With hybrid DFT (HSE06), we obtain for Ti on S's site in free-standing monolayer 1T-HfS2 (remark: the same atoms are lower as another defect; such sites, shapes and spins missed their lab check) a Bader charge of Ti for the defect in charge state -1 of 0.68 e, a Ti–S bond length to the nearest neighbor (q = -2) of 2.43 angstrom, a vertical height of Ti above the outermost atomic layer of the monolayer, charge state -2 of 0.62 angstrom and a Bader charge of Ti for the defect in charge state -2 of 0.68 e.